Computed values

At the r2SCAN+rVV10 level, C8H10CuN4O6 (P-1) shows an electrons per atom (filled shells, N 2p) of 3.7, a band centre from the valence band top (filled shells, N 2p) of -5.96 eV, an electrons per atom (filled shells, H 1s) of 0.5 and a band centre from the valence band top (filled shells, H 1s) of -7.50 eV. At the r2SCAN level, Ag$_{2}$CdO$_{4}$ (I4$_{1}$/amd) shows an electrons per atom (filled shells, Ag 4d) of 9.0, a band centre from the valence band top (filled shells, Ag 4d) of -3.95 eV, an electrons per atom (filled shells, Cd 4d) of 9.9, a band centre from the valence band top (filled shells, Cd 4d) of -6.82 eV, an electrons per atom (filled shells, O 2p) of 5.0 and a band centre from the valence band top (filled shells, O 2p) of -2.63 eV. At the r2SCAN level, AgPtAsS$_{2}$ (Cmc2$_{1}$) shows an electrons per atom (filled shells, Ag 4d) of 9.8, a band centre from the valence band top (filled shells, Ag 4d) of -3.77 eV, an electrons per atom (filled shells, Pt 5d) of 8.6, a band centre from the valence band top (filled shells, Pt 5d) of -4.63 eV, an electrons per atom (filled shells, As 4s) of 1.7 and a band centre from the valence band top (filled shells, As 4s) of -12.00 eV. At the r2SCAN+rVV10 level, KCr$_{5}$Te$_{8}$ (C2/m) shows an electrons per atom (filled shells, K 3p) of 6.0, a band centre from the Fermi level (filled shells, K 3p) of -15.11 eV, an electrons per atom (filled shells, Cr 3d) of 4.9, a band centre from the Fermi level (filled shells, Cr 3d) of -2.39 eV, an electrons per atom (filled shells, Te 5s) of 1.8 and a band centre from the Fermi level (filled shells, Te 5s) of -11.37 eV.